Computed values

crystal & symmetry & theory & result \\
\hline
Nb2FeZn3 intermetallic & R-3m & GGA-PBEsol & second-order elastic constant C33 278.5 GPa; second-order elastic constant C44 99.02 GPa; maximum phonon frequency at Γ (simulation cell) 373.3 cm^-1; maximum local spin moment 1.673 μ_B; Poisson's ratio from the Hill-averaged bulk and shear moduli 0.271; polycrystalline P-wave velocity 5.702 km/s \\
Ga2InSb2 & P-3m1 & HSE & cell volume per atom 27.6 Å³/atom \\